Simulation summary

compound & space group & functional & result \\
\hline
monoclinic C$_{11}$H$_{11}$ClN$_2$O & P2$_1$ & r²SCAN+rVV10 & average Bader volume per C atom 9.7 Å³; average Bader volume per H atom 5.6 Å³; average Bader volume per O atom 16.6 Å³; average Bader volume per N atom 13.6 Å³; average Bader volume per Cl atom 30.2 Å³ \\
Ba4La2RuSbO12 & C2/m & DFT (r2SCAN) & average Bader volume per Ba atom 23.7 Å³; average Bader volume per La atom 17.4 Å³; average Bader volume per Ru atom 9.8 Å³; average Bader volume per Sb atom 8.9 Å³; average Bader volume per O atom 14.2 Å³ \\
Ca2Ir2ZnIn3 & Cm & DFT (r2SCAN) & λ at the reflectance dip 440 nm; R$_{min}$ at the reflectivity dip 46 % \\
monoclinic Ba$_2$S$_2$Se$_2$Sn & P2$_1$/m & r²SCAN+rVV10 & average Bader volume per Ba atom 27.3 Å³; average Bader volume per Sn atom 18.4 Å³; average Bader volume per Se atom 39.7 Å³; average Bader volume per S atom 31.1 Å³ \\
monoclinic calcium silver silicide Ca$_2$AgSi$_2$ & C2/m & DFT (r2SCAN) & principal EFG component V$_{zz}$ at the Ag site 8.78 ×10²¹ V/m²; silver electric field gradient (EFG) asymmetry parameter 0.33 \\
HfTi5In4 & P4/mmm & DFT (r2SCAN) & distance between nearest hafnium atoms 3.00 Å; distance between nearest indium atoms 3.00 Å; distance between nearest titanium atoms 3.00 Å \\
cubic Ta-Zn compound TaZn$_7$ & Fm$\bar{3}$m & DFT (r2SCAN) & bulk modulus K 112 GPa \\
hexagonal zirconium titanium arsenide Zr$_6$TiAs$_2$ & P$\bar{6}$2m & DFT (r2SCAN) & avg. Bader charge (Zr) 0.80 e; avg. Bader charge (Ti) -1.03 e; avg. Bader charge (As) -1.88 e \\